First-principles data

When AgZr2(PO4)3 in R-3c is calculated with r²SCAN+rVV10, the volume is 14 Å³ per atom.
We ran r²SCAN on Pt2Bi5 in C2/c and found that its volume is 27 Å³ per atom.